MACE-MPA-0 (machine-learned potential) run on HfMo5N6 (P-31m, trigonal) finished: energy of formation = -0.52 eV per atom
r2SCAN run on K6Si2O7 (P2_1/c, monoclinic), +0.8% uniaxial strain along [010] finished: longest distance from Si to its first shell of neighbours = 1.685 Å, mean transverse strain = -0.274 %